Relaxed structures from a DFT study of the etch step *Zr + *OH + HCl(g) → *Zr-Cl + H2O(g) (HCl turning OH into H2O; once the site has reacted with 1 HCl) on bare monoclinic ZrO2(001)

They can include metastable forms, forms that only their symmetry keeps from distorting, and reference structures, such as a clean host or a free molecule. Many lattices were held, and may come from another functional. Learned potentials proposed many of the starting structures, and made any amorphous part.

A slab (1 Cl, 1 H, 64 O and 32 Zr atoms), relaxed in r2SCAN+rVV10 with the first 24 atoms held:
98
Lattice="10.2553 0 0 0 10.4642 0 0 0 27.5" pbc="T T F"
O 4.068 3.734 6
O 9.196 3.734 6
O 4.068 8.966 6
O 9.196 8.966 6
O 1.314 1.067 6.239
O 6.441 1.067 6.239
O 1.314 6.299 6.239
O 6.441 6.299 6.239
Zr 2.827 5.001 6.896
Zr 7.954 5.001 6.896
Zr 2.827 10.233 6.896
Zr 7.954 10.233 6.896
Zr 0.121 2.426 7.085
Zr 5.249 2.426 7.085
Zr 0.121 7.658 7.085
Zr 5.249 7.658 7.085
O 1.55 3.726 7.686
O 6.678 3.726 7.686
O 1.55 8.959 7.686
O 6.678 8.959 7.686
O 3.697 1.302 7.989
O 8.825 1.302 7.989
O 3.697 6.534 7.989
O 8.825 6.534 7.989
O 3.958 3.997 8.584
O 9.084 3.989 8.617
O 3.955 9.217 8.603
O 9.079 9.232 8.616
O 0.929 1.579 8.974
O 6.061 1.581 8.958
O 0.928 6.809 8.989
O 6.054 6.824 8.973
Zr 2.507 2.831 9.486
Zr 7.624 2.832 9.508
Zr 2.493 8.073 9.504
Zr 7.621 8.07 9.507
Zr 4.829 0.221 9.804
Zr 9.924 0.249 9.82
Zr 4.803 5.471 9.806
Zr 9.941 5.453 9.833
O 6.386 4.217 10.315
O 1.216 9.42 10.347
O 1.208 4.133 10.377
O 6.363 9.395 10.364
O 3.286 1.318 10.716
O 8.385 1.313 10.724
O 3.249 6.554 10.744
O 8.394 6.554 10.749
O 3.637 3.897 11.149
O 3.594 9.112 11.224
O 8.772 3.9 11.259
O 8.739 9.119 11.252
O 5.692 1.052 11.598
O 0.53 1.076 11.69
O 0.499 6.246 11.696
O 5.629 6.283 11.664
Zr 7.218 5.015 12.148
Zr 2.065 10.202 12.148
Zr 2.101 4.958 12.164
Zr 7.229 10.267 12.176
Zr 4.446 2.426 12.408
Zr 4.344 7.604 12.514
Zr 9.507 7.623 12.493
Zr 9.608 2.48 12.554
O 6.051 3.592 12.918
O 0.777 8.89 13.017
O 5.808 9.041 13.06
O 0.882 3.713 13.189
O 2.936 1.267 13.328
O 8.133 1.308 13.362
O 2.86 6.424 13.396
O 7.928 6.583 13.389
O 3.386 3.849 13.767
O 3.138 9.131 13.912
O 8.316 4.036 13.985
O 8.253 9.234 13.958
O 5.364 1.525 14.239
O 5.214 6.813 14.332
O 0.089 6.753 14.411
O 0.244 1.627 14.454
Zr 2.026 2.544 14.809
Zr 6.789 2.832 14.863
Zr 1.57 8.074 14.931
Zr 6.66 8.114 14.852
Zr 4.225 0.072 14.967
Zr 9.17 0.278 15.093
Zr 3.926 5.412 15.123
Zr 8.873 5.676 15.151
O 5.621 4.244 15.628
O 0.364 9.424 15.764
O 2.935 1.173 15.944
O 5.587 9.414 15.867
O 7.866 1.462 15.973
O 2.8 6.896 15.977
O 2.476 4.122 16.123
O 7.74 6.932 16.06
H 1.878 4.449 16.807
Cl 9.747 4.198 16.901

A slab (2 Cl, 2 H, 64 O and 32 Zr atoms), relaxed in r2SCAN+rVV10 with the first 24 atoms held:
100
Lattice="10.2553 0 0 0 10.4642 0 0 0 27.5" pbc="T T F"
O 4.068 3.734 6
O 9.196 3.734 6
O 4.068 8.966 6
O 9.196 8.966 6
O 1.314 1.067 6.239
O 6.441 1.067 6.239
O 1.314 6.299 6.239
O 6.441 6.299 6.239
Zr 2.827 5.001 6.896
Zr 7.954 5.001 6.896
Zr 2.827 10.233 6.896
Zr 7.954 10.233 6.896
Zr 0.121 2.426 7.085
Zr 5.249 2.426 7.085
Zr 0.121 7.658 7.085
Zr 5.249 7.658 7.085
O 1.55 3.726 7.686
O 6.678 3.726 7.686
O 1.55 8.959 7.686
O 6.678 8.959 7.686
O 3.697 1.302 7.989
O 8.825 1.302 7.989
O 3.697 6.534 7.989
O 8.825 6.534 7.989
O 3.956 3.993 8.61
O 9.086 3.992 8.581
O 3.956 9.225 8.602
O 9.079 9.222 8.61
O 0.933 1.574 8.962
O 6.063 1.571 8.952
O 0.93 6.809 8.98
O 6.056 6.81 8.988
Zr 2.508 2.817 9.5
Zr 7.635 2.821 9.485
Zr 2.5 8.063 9.494
Zr 7.621 8.072 9.515
Zr 4.811 0.239 9.803
Zr 9.943 0.231 9.811
Zr 4.814 5.458 9.834
Zr 9.936 5.453 9.812
O 1.227 4.157 10.352
O 6.348 4.151 10.364
O 1.217 9.385 10.356
O 6.34 9.398 10.366
O 3.279 1.3 10.699
O 8.402 1.296 10.703
O 3.245 6.542 10.748
O 8.367 6.526 10.765
O 8.78 3.88 11.135
O 3.648 3.896 11.22
O 3.586 9.093 11.219
O 8.71 9.08 11.236
O 0.569 1.057 11.637
O 5.713 1.105 11.618
O 0.473 6.235 11.687
O 5.612 6.268 11.7
Zr 2.099 4.995 12.142
Zr 7.266 4.994 12.137
Zr 2.058 10.194 12.142
Zr 7.223 10.239 12.144
Zr 4.559 2.5 12.489
Zr 9.627 2.507 12.461
Zr 4.324 7.611 12.51
Zr 9.44 7.557 12.557
O 0.654 8.966 13.04
O 1.004 3.616 13.083
O 6.086 3.697 13.093
O 5.742 9.073 13.066
O 3.037 1.274 13.293
O 8.175 1.281 13.308
O 2.771 6.503 13.393
O 7.808 6.528 13.446
O 8.603 3.93 13.743
O 3.402 3.924 13.95
O 3.075 9.149 13.906
O 8.208 9.182 13.89
O 0.309 1.554 14.348
O 5.424 1.605 14.35
O 10.22 6.749 14.379
O 5.132 6.803 14.414
Zr 2.042 2.473 14.707
Zr 7.174 2.658 14.788
Zr 4.235 0.098 14.934
Zr 1.436 8.041 14.87
Zr 6.616 8.144 14.867
Zr 9.305 0.12 14.979
Zr 3.753 5.61 15.204
Zr 8.606 5.584 15.322
O 0.388 9.389 15.837
O 2.947 1.2 15.925
O 8.085 1.266 15.949
O 7.233 4.265 15.872
O 5.53 9.431 15.878
O 2.573 6.881 16.03
O 7.731 7.136 16.096
O 1.963 3.965 16.313
H 1.154 4.457 16.717
H 2.66 3.9 17.014
Cl 4.637 4.545 17.222
Cl 9.956 5.241 17.382

A slab (2 Cl, 2 H, 64 O and 32 Zr atoms), relaxed in r2SCAN+rVV10 with the first 24 atoms held:
100
Lattice="10.2553 0 0 0 10.4642 0 0 0 27.5" pbc="T T F"
O 4.068 3.734 6
O 9.196 3.734 6
O 4.068 8.966 6
O 9.196 8.966 6
O 1.314 1.067 6.239
O 6.441 1.067 6.239
O 1.314 6.299 6.239
O 6.441 6.299 6.239
Zr 2.827 5.001 6.896
Zr 7.954 5.001 6.896
Zr 2.827 10.233 6.896
Zr 7.954 10.233 6.896
Zr 0.121 2.426 7.085
Zr 5.249 2.426 7.085
Zr 0.121 7.658 7.085
Zr 5.249 7.658 7.085
O 1.55 3.726 7.686
O 6.678 3.726 7.686
O 1.55 8.959 7.686
O 6.678 8.959 7.686
O 3.697 1.302 7.989
O 8.825 1.302 7.989
O 3.697 6.534 7.989
O 8.825 6.534 7.989
O 3.963 3.995 8.593
O 9.089 3.992 8.588
O 3.955 9.225 8.605
O 9.079 9.226 8.614
O 0.925 1.583 8.985
O 6.057 1.579 8.961
O 0.918 6.822 8.992
O 6.051 6.824 8.988
Zr 2.514 2.827 9.489
Zr 7.637 2.824 9.489
Zr 2.497 8.068 9.496
Zr 7.625 8.069 9.514
Zr 4.814 0.233 9.809
Zr 9.94 0.228 9.825
Zr 4.812 5.462 9.821
Zr 9.935 5.452 9.819
O 1.248 4.185 10.319
O 6.383 4.199 10.318
O 1.226 9.397 10.355
O 6.351 9.398 10.359
O 3.284 1.32 10.722
O 8.384 1.288 10.716
O 3.246 6.555 10.74
O 8.364 6.522 10.771
O 3.661 3.898 11.185
O 8.787 3.874 11.162
O 3.589 9.113 11.23
O 8.721 9.065 11.246
O 5.696 1.072 11.619
O 0.514 0.995 11.692
O 0.459 6.202 11.718
O 5.603 6.256 11.705
Zr 2.111 4.981 12.129
Zr 7.252 4.992 12.135
Zr 7.248 10.252 12.14
Zr 2.041 10.176 12.171
Zr 4.486 2.438 12.445
Zr 9.618 2.507 12.501
Zr 4.344 7.633 12.5
Zr 9.424 7.533 12.567
O 1.043 3.542 13.001
O 6.081 3.608 12.961
O 0.712 8.851 13.028
O 5.776 9.086 13.053
O 2.976 1.262 13.326
O 8.136 1.297 13.349
O 2.841 6.472 13.378
O 7.784 6.54 13.44
O 8.586 3.916 13.81
O 3.374 3.938 13.883
O 3.083 9.11 13.942
O 8.245 9.228 13.905
O 5.344 1.624 14.346
O 0.3 1.591 14.414
O 10.161 6.725 14.445
O 5.16 6.893 14.419
Zr 2.033 2.54 14.799
Zr 7.051 2.712 14.761
Zr 1.418 7.984 14.87
Zr 6.642 8.219 14.867
Zr 4.17 0.106 14.956
Zr 9.27 0.201 15.039
Zr 3.903 5.539 15.104
Zr 8.5 5.576 15.358
O 6.776 4.52 15.53
O 0.375 9.365 15.794
O 2.819 1.127 15.936
O 1.074 4.216 15.867
O 5.527 9.482 15.88
O 8.036 1.389 15.968
H 1.506 5.099 16.045
O 2.475 6.563 15.956
O 7.754 7.203 16.108
H 0.415 4.126 16.628
Cl 3.984 3.841 16.879
Cl 9.179 4.693 17.599

A slab (2 Cl, 2 H, 64 O and 32 Zr atoms), relaxed in r2SCAN+rVV10 with the first 24 atoms held:
100
Lattice="10.2553 0 0 0 10.4642 0 0 0 27.5" pbc="T T F"
O 4.068 3.734 6
O 9.196 3.734 6
O 4.068 8.966 6
O 9.196 8.966 6
O 1.314 1.067 6.239
O 6.441 1.067 6.239
O 1.314 6.299 6.239
O 6.441 6.299 6.239
Zr 2.827 5.001 6.896
Zr 7.954 5.001 6.896
Zr 2.827 10.233 6.896
Zr 7.954 10.233 6.896
Zr 0.121 2.426 7.085
Zr 5.249 2.426 7.085
Zr 0.121 7.658 7.085
Zr 5.249 7.658 7.085
O 1.55 3.726 7.686
O 6.678 3.726 7.686
O 1.55 8.959 7.686
O 6.678 8.959 7.686
O 3.697 1.302 7.989
O 8.825 1.302 7.989
O 3.697 6.534 7.989
O 8.825 6.534 7.989
O 3.958 3.995 8.591
O 9.091 3.993 8.577
O 3.953 9.227 8.611
O 9.08 9.22 8.608
O 0.933 1.575 8.96
O 6.054 1.576 8.968
O 0.929 6.813 8.984
O 6.057 6.815 8.982
Zr 2.511 2.82 9.49
Zr 7.643 2.816 9.481
Zr 2.493 8.073 9.505
Zr 7.623 8.07 9.511
Zr 4.811 0.234 9.822
Zr 9.944 0.23 9.81
Zr 4.808 5.461 9.818
Zr 9.936 5.452 9.814
O 6.357 4.161 10.34
O 1.23 4.158 10.351
O 1.228 9.402 10.365
O 6.349 9.401 10.365
O 3.273 1.307 10.724
O 8.387 1.279 10.7
O 8.37 6.526 10.763
O 3.249 6.552 10.754
O 8.784 3.869 11.127
O 3.653 3.893 11.167
O 3.595 9.116 11.236
O 8.722 9.08 11.233
O 0.561 1.065 11.625
O 5.687 1.078 11.659
O 0.48 6.247 11.691
O 5.616 6.27 11.683
Zr 2.116 4.989 12.131
Zr 7.254 4.978 12.112
Zr 7.241 10.245 12.145
Zr 2.072 10.241 12.162
Zr 4.506 2.496 12.479
Zr 9.648 2.504 12.476
Zr 4.36 7.63 12.504
Zr 9.456 7.571 12.546
O 0.672 8.979 13.034
O 0.97 3.649 13.08
O 6.049 3.688 13.06
O 5.798 9.036 13.057
O 2.988 1.342 13.349
O 8.16 1.3 13.319
O 2.782 6.537 13.413
O 7.829 6.513 13.438
O 8.53 3.942 13.705
O 3.338 4.011 13.789
O 3.086 9.187 13.911
O 8.229 9.203 13.905
O 0.339 1.558 14.331
O 5.36 1.663 14.41
O 5.181 6.805 14.392
O 10.226 6.781 14.386
Zr 2.028 2.637 14.83
Zr 7.128 2.676 14.777
Zr 1.435 8.084 14.857
Zr 6.646 8.15 14.886
Zr 4.168 0.148 14.979
Zr 9.318 0.178 14.983
Zr 3.72 5.641 15.124
Zr 8.628 5.537 15.202
O 7.12 4.333 15.837
O 0.376 9.398 15.845
O 8.06 1.305 15.948
O 5.494 9.422 15.866
O 2.815 1.164 15.951
O 2.578 6.906 16.043
O 7.833 7.108 16.071
O 3.191 3.907 16.237
Cl 0.218 4.096 16.316
H 3.034 3.86 17.185
Cl 5.131 6.099 17.584
H 4.121 6.875 17.795

A slab (2 Cl, 2 H, 64 O and 32 Zr atoms), relaxed in r2SCAN+rVV10 with the first 24 atoms held:
100
Lattice="10.2553 0 0 0 10.4642 0 0 0 27.5" pbc="T T F"
O 4.068 3.734 6
O 9.196 3.734 6
O 4.068 8.966 6
O 9.196 8.966 6
O 1.314 1.067 6.239
O 6.441 1.067 6.239
O 1.314 6.299 6.239
O 6.441 6.299 6.239
Zr 2.827 5.001 6.896
Zr 7.954 5.001 6.896
Zr 2.827 10.233 6.896
Zr 7.954 10.233 6.896
Zr 0.121 2.426 7.085
Zr 5.249 2.426 7.085
Zr 0.121 7.658 7.085
Zr 5.249 7.658 7.085
O 1.55 3.726 7.686
O 6.678 3.726 7.686
O 1.55 8.959 7.686
O 6.678 8.959 7.686
O 3.697 1.302 7.989
O 8.825 1.302 7.989
O 3.697 6.534 7.989
O 8.825 6.534 7.989
O 3.958 3.997 8.583
O 9.085 3.989 8.614
O 3.955 9.217 8.604
O 9.078 9.232 8.616
O 0.929 1.579 8.973
O 6.061 1.581 8.96
O 0.927 6.809 8.988
O 6.054 6.825 8.972
Zr 2.507 2.831 9.485
Zr 7.625 2.833 9.506
Zr 2.493 8.073 9.505
Zr 7.621 8.07 9.507
Zr 4.828 0.22 9.805
Zr 9.925 0.249 9.82
Zr 4.803 5.471 9.805
Zr 9.941 5.453 9.832
O 6.385 4.218 10.313
O 1.216 9.42 10.347
O 1.209 4.134 10.376
O 6.362 9.393 10.367
O 3.286 1.318 10.718
O 8.387 1.316 10.726
O 3.247 6.552 10.744
O 8.394 6.554 10.748
O 3.638 3.897 11.146
O 3.593 9.112 11.224
O 8.772 3.901 11.251
O 8.739 9.12 11.252
O 5.69 1.051 11.601
O 0.529 1.076 11.688
O 0.498 6.245 11.695
O 5.629 6.286 11.662
Zr 7.219 5.016 12.147
Zr 2.062 10.203 12.148
Zr 2.104 4.964 12.159
Zr 7.229 10.264 12.177
Zr 4.448 2.428 12.407
Zr 9.596 2.477 12.548
Zr 4.345 7.605 12.515
Zr 9.508 7.623 12.494
O 6.045 3.594 12.914
O 0.781 8.888 13.016
O 5.803 9.049 13.07
O 0.881 3.709 13.187
O 2.933 1.273 13.336
O 8.125 1.307 13.36
O 2.859 6.432 13.395
O 7.926 6.585 13.388
O 3.369 3.867 13.756
O 3.141 9.136 13.912
O 8.314 4.036 13.958
O 8.257 9.232 13.956
O 5.355 1.533 14.246
O 5.219 6.81 14.329
O 0.241 1.618 14.441
O 0.091 6.752 14.405
Zr 2.015 2.558 14.776
Zr 6.795 2.834 14.861
Zr 1.572 8.069 14.931
Zr 6.672 8.101 14.852
Zr 4.242 0.058 14.965
Zr 9.172 0.274 15.096
Zr 3.929 5.414 15.129
Zr 8.882 5.664 15.149
O 5.639 4.255 15.618
O 0.369 9.421 15.763
O 5.592 9.406 15.866
O 2.928 1.152 15.957
O 7.854 1.447 15.965
O 2.815 6.898 15.972
O 2.552 4.056 16.134
O 7.752 6.925 16.058
Cl 9.751 4.126 16.819
H 2.212 4.091 17.041
H 2.621 1.574 17.562
Cl 2.22 2.124 18.697

A slab (2 Cl, 2 H, 64 O and 32 Zr atoms), relaxed in r2SCAN+rVV10 with the first 24 atoms held:
100
Lattice="10.2553 0 0 0 10.4642 0 0 0 27.5" pbc="T T F"
O 4.068 3.734 6
O 9.196 3.734 6
O 4.068 8.966 6
O 9.196 8.966 6
O 1.314 1.067 6.239
O 6.441 1.067 6.239
O 1.314 6.299 6.239
O 6.441 6.299 6.239
Zr 2.827 5.001 6.896
Zr 7.954 5.001 6.896
Zr 2.827 10.233 6.896
Zr 7.954 10.233 6.896
Zr 0.121 2.426 7.085
Zr 5.249 2.426 7.085
Zr 0.121 7.658 7.085
Zr 5.249 7.658 7.085
O 1.55 3.726 7.686
O 6.678 3.726 7.686
O 1.55 8.959 7.686
O 6.678 8.959 7.686
O 3.697 1.302 7.989
O 8.825 1.302 7.989
O 3.697 6.534 7.989
O 8.825 6.534 7.989
O 3.958 3.995 8.591
O 9.091 3.994 8.577
O 3.953 9.227 8.612
O 9.08 9.221 8.609
O 0.933 1.575 8.961
O 6.054 1.576 8.969
O 0.928 6.814 8.984
O 6.057 6.815 8.983
Zr 2.51 2.822 9.49
Zr 7.642 2.818 9.482
Zr 2.492 8.074 9.505
Zr 7.622 8.071 9.511
Zr 4.811 0.235 9.821
Zr 9.943 0.231 9.81
Zr 4.808 5.461 9.818
Zr 9.934 5.454 9.814
O 1.229 4.161 10.349
O 6.356 4.162 10.34
O 1.228 9.403 10.364
O 6.349 9.403 10.364
O 3.272 1.307 10.725
O 8.388 1.282 10.702
O 8.368 6.528 10.764
O 3.248 6.553 10.755
O 8.784 3.872 11.127
O 3.651 3.893 11.166
O 3.596 9.117 11.235
O 8.721 9.082 11.234
O 0.561 1.067 11.626
O 5.685 1.077 11.66
O 0.48 6.251 11.691
O 5.614 6.269 11.684
Zr 2.113 4.993 12.129
Zr 7.253 4.978 12.113
Zr 7.239 10.244 12.146
Zr 2.074 10.244 12.16
Zr 4.504 2.496 12.478
Zr 9.645 2.504 12.476
Zr 4.361 7.632 12.504
Zr 9.453 7.573 12.547
O 0.671 8.982 13.034
O 0.969 3.653 13.078
O 6.046 3.69 13.059
O 5.802 9.031 13.053
O 8.157 1.3 13.319
O 2.984 1.347 13.35
O 2.78 6.541 13.416
O 7.829 6.514 13.438
O 8.528 3.942 13.704
O 3.336 4.018 13.785
O 3.085 9.193 13.912
O 8.227 9.204 13.909
O 0.333 1.565 14.331
O 5.354 1.666 14.409
O 5.181 6.806 14.391
O 10.224 6.786 14.387
Zr 2.022 2.645 14.829
Zr 7.125 2.676 14.778
Zr 1.432 8.089 14.854
Zr 6.641 8.155 14.893
Zr 4.157 0.158 14.983
Zr 9.317 0.181 14.984
Zr 3.725 5.638 15.117
Zr 8.622 5.539 15.204
O 7.118 4.333 15.832
O 0.378 9.403 15.845
O 8.058 1.306 15.949
O 5.49 9.434 15.862
O 2.806 1.175 15.955
O 2.578 6.914 16.047
O 7.825 7.108 16.074
O 3.199 3.91 16.231
Cl 0.222 4.108 16.314
H 3.076 3.843 17.183
H 3.869 6.866 17.526
Cl 4.998 6.215 17.619

A slab (1 Cl, 1 H, 64 O and 32 Zr atoms), relaxed in r2SCAN+rVV10 with the first 24 atoms held:
98
Lattice="10.2553 0 0 0 10.4642 0 0 0 27.5" pbc="T T F"
O 4.068 3.734 6
O 9.196 3.734 6
O 4.068 8.966 6
O 9.196 8.966 6
O 1.314 1.067 6.239
O 6.441 1.067 6.239
O 1.314 6.299 6.239
O 6.441 6.299 6.239
Zr 2.827 5.001 6.896
Zr 7.954 5.001 6.896
Zr 2.827 10.233 6.896
Zr 7.954 10.233 6.896
Zr 0.121 2.426 7.085
Zr 5.249 2.426 7.085
Zr 0.121 7.658 7.085
Zr 5.249 7.658 7.085
O 1.55 3.726 7.686
O 6.678 3.726 7.686
O 1.55 8.959 7.686
O 6.678 8.959 7.686
O 3.697 1.302 7.989
O 8.825 1.302 7.989
O 3.697 6.534 7.989
O 8.825 6.534 7.989
O 3.959 3.995 8.589
O 9.09 3.994 8.576
O 3.952 9.228 8.613
O 9.08 9.221 8.61
O 0.933 1.575 8.962
O 6.052 1.579 8.97
O 0.926 6.815 8.984
O 6.054 6.817 8.986
Zr 2.513 2.82 9.487
Zr 7.642 2.819 9.483
Zr 2.49 8.073 9.506
Zr 7.622 8.071 9.512
Zr 4.812 0.235 9.822
Zr 9.944 0.231 9.812
Zr 4.806 5.461 9.819
Zr 9.93 5.456 9.813
O 1.226 4.161 10.342
O 6.358 4.167 10.338
O 1.229 9.403 10.366
O 6.35 9.403 10.363
O 3.273 1.308 10.727
O 8.386 1.282 10.703
O 3.246 6.552 10.75
O 8.363 6.528 10.765
O 8.783 3.872 11.126
O 3.649 3.891 11.161
O 3.594 9.114 11.241
O 8.723 9.081 11.237
O 0.557 1.064 11.63
O 5.682 1.072 11.662
O 0.474 6.25 11.69
O 5.606 6.267 11.696
Zr 2.106 4.985 12.118
Zr 7.252 4.978 12.115
Zr 7.242 10.245 12.146
Zr 2.069 10.24 12.167
Zr 4.494 2.489 12.478
Zr 9.64 2.505 12.478
Zr 4.36 7.636 12.505
Zr 9.454 7.574 12.553
O 0.674 8.976 13.038
O 5.806 9.021 13.048
O 0.956 3.657 13.074
O 6.038 3.687 13.05
O 8.15 1.305 13.323
O 2.973 1.342 13.354
O 2.77 6.538 13.397
O 7.821 6.518 13.441
O 8.519 3.947 13.703
O 3.32 4.004 13.778
O 3.084 9.193 13.923
O 8.228 9.214 13.911
O 0.327 1.572 14.336
O 5.341 1.669 14.406
O 5.168 6.815 14.439
O 10.213 6.795 14.398
Zr 2.015 2.651 14.836
Zr 7.109 2.685 14.775
Zr 1.423 8.098 14.875
Zr 6.641 8.17 14.895
Zr 4.148 0.163 14.995
Zr 9.303 0.198 14.994
Zr 3.68 5.654 15.086
Zr 8.605 5.545 15.208
O 7.099 4.342 15.824
O 0.366 9.417 15.851
O 5.505 9.46 15.859
O 2.801 1.194 15.962
O 8.045 1.325 15.953
O 2.58 6.911 16.034
O 7.8 7.108 16.084
O 3.213 3.953 16.253
Cl 0.223 4.113 16.307
H 2.975 3.95 17.186

A slab (2 Cl, 63 O and 32 Zr atoms), relaxed in r2SCAN+rVV10 with the first 24 atoms held:
97
Lattice="10.2553 0 0 0 10.4642 0 0 0 27.5" pbc="T T F"
O 4.068 3.734 6
O 9.196 3.734 6
O 4.068 8.966 6
O 9.196 8.966 6
O 1.314 1.067 6.239
O 6.441 1.067 6.239
O 1.314 6.299 6.239
O 6.441 6.299 6.239
Zr 2.827 5.001 6.896
Zr 7.954 5.001 6.896
Zr 2.827 10.234 6.896
Zr 7.954 10.234 6.896
Zr 0.121 2.426 7.085
Zr 5.249 2.426 7.085
Zr 0.121 7.658 7.085
Zr 5.249 7.658 7.085
O 1.55 3.726 7.686
O 6.678 3.726 7.686
O 1.55 8.958 7.686
O 6.678 8.958 7.686
O 3.697 1.302 7.989
O 8.824 1.302 7.989
O 3.697 6.534 7.989
O 8.824 6.534 7.989
O 3.956 3.996 8.598
O 9.082 3.991 8.612
O 3.959 9.219 8.596
O 9.078 9.229 8.613
O 0.928 1.58 8.975
O 6.063 1.576 8.955
O 0.928 6.808 8.988
O 6.058 6.814 8.971
Zr 2.505 2.829 9.495
Zr 7.623 2.83 9.503
Zr 2.5 8.069 9.495
Zr 7.62 8.069 9.507
Zr 4.821 0.227 9.802
Zr 9.928 0.243 9.817
Zr 4.805 5.47 9.817
Zr 9.942 5.452 9.831
O 6.363 4.186 10.34
O 1.219 9.411 10.34
O 1.212 4.14 10.374
O 6.358 9.396 10.364
O 3.282 1.312 10.707
O 8.386 1.308 10.719
O 3.254 6.555 10.744
O 8.394 6.55 10.753
O 3.631 3.898 11.191
O 8.762 3.89 11.235
O 3.601 9.109 11.205
O 8.74 9.11 11.242
O 5.694 1.072 11.604
O 0.525 1.058 11.689
O 0.494 6.239 11.702
O 5.645 6.299 11.656
Zr 2.07 10.195 12.132
Zr 2.082 4.948 12.183
Zr 7.223 5.004 12.151
Zr 7.227 10.264 12.165
Zr 4.482 2.446 12.445
Zr 9.576 2.464 12.533
Zr 4.339 7.607 12.497
Zr 9.506 7.624 12.497
O 6.025 3.648 12.993
O 0.774 8.884 13.012
O 5.785 9.068 13.074
O 0.871 3.67 13.158
O 2.961 1.256 13.302
O 8.123 1.287 13.348
O 2.87 6.426 13.389
O 7.94 6.56 13.407
O 3.327 3.858 13.854
O 8.322 4.029 13.927
O 3.14 9.136 13.881
O 8.257 9.196 13.915
O 5.378 1.57 14.283
O 5.237 6.784 14.309
O 0.213 1.611 14.449
O 0.126 6.717 14.436
Zr 2.004 2.459 14.769
Zr 6.661 8.115 14.843
Zr 4.263 0.062 14.94
Zr 1.578 8.083 14.925
Zr 6.821 2.879 14.959
Zr 9.152 0.229 15.074
Zr 3.941 5.458 15.125
Zr 8.861 5.673 15.146
O 5.526 4.237 15.665
O 0.361 9.407 15.764
O 2.94 1.132 15.915
O 7.783 1.297 15.942
O 5.575 9.381 15.871
O 2.872 6.976 15.964
O 7.795 7 16.038
Cl 1.924 4.209 16.545
Cl 8.609 4.001 16.937

A slab (2 Cl, 63 O and 32 Zr atoms), relaxed in r2SCAN+rVV10 with the first 24 atoms held:
97
Lattice="10.2553 0 0 0 10.4642 0 0 0 27.5" pbc="T T F"
O 4.068 3.734 6
O 9.196 3.734 6
O 4.068 8.966 6
O 9.196 8.966 6
O 1.314 1.067 6.239
O 6.441 1.067 6.239
O 1.314 6.299 6.239
O 6.441 6.299 6.239
Zr 2.827 5.001 6.896
Zr 7.954 5.001 6.896
Zr 2.827 10.233 6.896
Zr 7.954 10.233 6.896
Zr 0.121 2.426 7.085
Zr 5.249 2.426 7.085
Zr 0.121 7.658 7.085
Zr 5.249 7.658 7.085
O 1.55 3.726 7.686
O 6.678 3.726 7.686
O 1.55 8.959 7.686
O 6.678 8.959 7.686
O 3.697 1.302 7.989
O 8.825 1.302 7.989
O 3.697 6.534 7.989
O 8.825 6.534 7.989
O 3.957 3.994 8.607
O 9.088 3.995 8.576
O 3.956 9.228 8.606
O 9.079 9.219 8.608
O 0.933 1.578 8.959
O 6.058 1.576 8.963
O 0.927 6.817 8.982
O 6.055 6.811 8.988
Zr 2.505 2.825 9.499
Zr 7.638 2.824 9.481
Zr 2.497 8.069 9.499
Zr 7.62 8.072 9.513
Zr 4.808 0.24 9.813
Zr 9.946 0.228 9.805
Zr 4.807 5.461 9.833
Zr 9.934 5.458 9.812
O 1.236 4.176 10.339
O 6.342 4.147 10.365
O 1.232 9.4 10.354
O 6.348 9.411 10.362
O 3.27 1.304 10.715
O 8.397 1.298 10.706
O 8.367 6.534 10.766
O 3.253 6.555 10.75
O 8.775 3.88 11.12
O 3.646 3.899 11.215
O 3.603 9.114 11.225
O 8.721 9.091 11.232
O 0.561 1.057 11.614
O 5.688 1.096 11.653
O 0.477 6.249 11.687
O 5.62 6.275 11.695
Zr 7.252 4.98 12.126
Zr 2.081 10.243 12.146
Zr 7.23 10.243 12.147
Zr 2.092 4.984 12.153
Zr 9.615 2.485 12.443
Zr 4.522 2.498 12.505
Zr 4.352 7.633 12.499
Zr 9.464 7.584 12.544
O 0.956 3.604 13.026
O 0.684 8.989 13.025
O 6.024 3.732 13.119
O 5.808 9.024 13.054
O 2.993 1.336 13.334
O 8.139 1.296 13.325
O 2.788 6.542 13.392
O 7.849 6.506 13.447
O 8.538 3.932 13.696
O 3.261 4.004 13.9
O 3.108 9.193 13.9
O 8.238 9.191 13.897
O 0.323 1.536 14.302
O 5.375 1.645 14.397
O -0.001 6.801 14.372
O 5.184 6.798 14.427
Zr 1.979 2.567 14.806
Zr 7.143 2.683 14.808
Zr 1.455 8.106 14.859
Zr 6.67 8.137 14.889
Zr 4.193 0.14 14.985
Zr 9.305 0.159 14.986
Zr 3.726 5.674 15.143
Zr 8.687 5.536 15.201
O 0.378 9.411 15.842
O 2.81 1.161 15.93
O 7.299 4.29 15.912
O 5.538 9.432 15.852
O 8.071 1.299 15.955
O 2.613 6.958 16.032
O 7.853 7.093 16.063
Cl 0.512 4.23 16.225
Cl 3.953 3.912 16.829
